DFT results

Crystal  Space group  Case  Method  Isotropic ¹³C hyperfine coupling constant [MHz]  ¹³C anisotropic hyperfine parameter b (A∥ = a + 2b) [MHz]  Voronoi atomic spin population ρ [electrons]
C  Fd-3m  interstitial C next to interstitial C, charge -1, spin 1/2, about C1 symmetry, nucleus: C with 3 C at 1.36 to 1.43 Å, part of the defect, 2.21 Å from the atom with the most spin  PBEsol on HSE06 geometries  123  24.6  0.215
4H-silicon carbide  -  C self-interstitial (C(i)), 4H polytype, charge -1, spin 1/2, about Cs symmetry, nucleus: C with 4 Si at 1.85 to 1.89 Å, 2.8 Å from the atom with the most spin, mean of 2 alike  DD-PBE0 on HSE06 geometries  15.2  1.96  0.019